Simulation summary

formula, space group, theory, result
Na₅LuW₄O₁₆, C2/m, "r²SCAN, of the electrons alone, at long wavelengths", index of refraction (n) 1.690; double refraction 0.096
CaHgOBr₂, P2₁/c, r²SCAN+rVV10, ρ_calc 5.75 g/cm^3; crystal binding energy relative to isolated atoms 3.39 eV/atom